Calculated properties

According to DFT-HSE06, Li₅S₂Se (C2/m, No. 12) has a calculated minimum direct band gap of 2.88 eV.